DFT results

Within HSE06, N substituting for S (site 3 of 5) in Rb4In2S5 in P-1 (5% N) is found to have a calculated largest energy gap near the Fermi level of 2.377 eV, a calculated E_LUMO − E_HOMO of 2.377 eV, a net spin magnetization integrated over the cell of 1 μ_B and a highest spin magnetic moment among all atomic sites of 0.784 μ_B.